Simulation summary

Crystal & Symmetry & Case & Theory & Result \\
\hline
lithium calcium hafnium nitride (Li3CaHf12N16) & Im-3m & (100)-oriented surface & r2SCAN & surface energy 1.5 J/m² \\
Zn2I5Cl & C2/c & - & r2SCANh & electronic permittivity 4.03; lowest optical vibration at Γ 19 cm⁻¹; highest vibration at Γ, with the longitudinal shift 286 cm⁻¹ \\
Zn2GeSiN4 & P21 & - & r2SCAN & volume 11 Å³ per atom \\
MgGa(CN2)2F & P-1 & - & r2SCANh & energy of formation -0.8 eV per atom \\
Ti4Al2CO & P-3m1 & - & isotropic Eliashberg theory in r2SCAN & superconducting temperature by isotropic Eliashberg theory 0.2 K \\
LiPd2Be13B2 & Amm2 & - & r2SCAN & net moment 0.0 μB per atom \\
Ni2FeS2 & C2 & - & r2SCAN & volume 14 Å³ per atom \\
intermetallic W2CuGa4Al & P-4m2 & - & revTPSS & volume 14 Å³ per atom \\
InAlSb2 & I-42d & - & r2SCAN with the gap of HSE06, with independent particles & film's extinction coefficient k at 365 nm 1.75; film's refractive index n at 365 nm 4.07 \\
silver cadmium gallium telluride (Ag3Cd3GaTe6) & R3 & - & r2SCAN+rVV10 & net moment 0.0 μB per atom \\
gallium aluminum nitride (GaAl3N4) & R3m & temperature: 300, grain: 20 & Boltzmann equation in the hybrid HSE06 & mean lattice thermal conductivity at 300 K by the Boltzmann equation in HSE06 130.04 W/(m K); lattice thermal conductivity in its worst direction at 300 K by the Boltzmann equation in HSE06 64.66 W/(m K); ratio of the best direction's lattice thermal conductivity to the worst's at 300 K by the Boltzmann equation in HSE06 2.52; mean width of the phonons, as a share of their frequency, at 300 K by the Boltzmann equation in HSE06 0.20 %; mean lattice thermal conductivity in HSE06 at 300 K in grains of 20 nm 21.6 W/(m K) \\
lithium titanium oxide (Li2Ti4O9) & P-3c1 & (01-13)-oriented surface & r2SCAN & surface energy 1.1 J/m² \\
Pt2GeS6 & P-31m & - & r2SCAN+rVV10 & energy of formation -0.5 eV per atom \\
intermetallic Pt2Au4In & I4/mmm & - & r2SCAN & spin polarisation of the current, negative for the minority spin 0.00 %; lowest plasma frequency of any direction 6.84 eV; highest plasma frequency of any direction 7.21 eV; resistivity times mean free path 12.0 10⁻¹⁶ Ω m²; resistivity times mean free path, along the best axis 11.9 10⁻¹⁶ Ω m²; resistivity times mean free path, along the worst axis 12.1 10⁻¹⁶ Ω m² \\
Zn8CrSn3O2N10 & Pc & - & r2SCAN & theoretical least direct gap 0.76 eV \\
platinum iodide (PtI2) & R-3 & - & AMSET without the carriers' screening of phonons (r2SCAN's bands fitted to HSE06's, with spin-orbit coupling) & mobility of electrons at 900 K by AMSET 4 cm²/(V s); Seebeck coefficient with 10¹⁹ electrons per cm³ at 900 K by AMSET -555 μV/K; mobility of electrons at 900 K by AMSET along the second-best axis 4 cm²/(V s); rate at which polar phonons scatter electrons in the pure crystal at 900 K 122.7 per ps; share of polar phonons in the pure crystal's scattering of electrons at 900 K 86 %; conductivity with 10¹⁹ electrons per cm³ at 900 K by AMSET 5 S/cm \\